Computed values

PBE+D3(BJ) predicts that Hf2S5SeTa in No. 156 (uniaxial strain ∥ [1-100]: +1%) has an electronic DOS in a window of about ±0.2 eV centered on the Fermi energy of 0.287 states/eV per atom, an elastic strain energy of 0.831 meV/atom and a uniaxial normal stress (compression negative) of 1.344 GPa.
PET-OMAD-S (machine-learned potential) gives AgIn5Se8 in No. 216 a lowest ω_opt(Γ) (< 0 if imaginary) of -44.08 cm^-1.